Q: What does r2SCAN give for a Ga atom (bonded to 4 O; 3.70 Å from the defect) at interstitial H (charge -1; as H on metal; nearest metals Zn at 1.6 Å, Ga at 1.9 Å, Ga at 2.9 Å, Ga at 2.9 Å and Ga at 3.0 Å) in amorphous Ga-Zn-O with Ga:Zn = 2:1 (remark: not checked against measurements; a learned potential made the glass; usually not the lowest form at this charge; without the cell's charged background, about 0.2 eV higher per unit of positive charge; with the core hole its sign may differ)?
A: The Ga 1s XPS binding energy shift (initial-state approximation) referenced to the mean of all Ga sites in the defect-free film is -0.22 eV and the Ga 1s binding energy shift in the initial-state approximation, relative to the same atom without the defect is -0.09 eV.